DFT results

With PET-OMat-S (machine-learned potential), we obtain for Nb3TaO8 (space group C222, orthorhombic) (-1% biaxial strain in the (100) plane) an atomic volume of 12.3 A^3/atom.
With PBE+D3, we obtain for alpha-NaAlO2 (space group R-3m) (+1.2% biaxial strain in the (0001) plane) an atomic volume of 9.7 A^3/atom.